Simulation summary

TiAl (P4/mmm), L10 structure, in compression along [100], other stresses relaxed / r2SCAN (remark: run without spin, though a magnetic state lies lower at the highest stress) / bond distance r_Ti–Al (bond stretched most by the load, compressive strain 10%): 2.959 Å / bond distance r_Ti–Al (bond stretched most by the load, compressive strain 12%): 2.989 Å / bond distance r_Ti–Al (bond stretched most by the load, compressive strain 14%): 3.022 Å / bond distance r_Ti–Al (bond stretched most by the load, compressive strain 16%): 3.060 Å
tetragonal Al₃Ti (I4/mmm), D0₂₂-type, [110] shear on (001), only the resolved shear stress nonzero / r2SCAN / length of the most stretched Ti–Al bond at 17.5% shear strain: 3.113 Å